Computed values

Within r2SCAN+rVV10, Ta incorporated on the Sn sublattice (Ta_Sn) in rock-salt SnTe (substituted fraction x = 1/16) is found to have a net spin magnetization integrated over the cell of 3 μB and a largest atomic spin magnetic moment of 1.899 μB.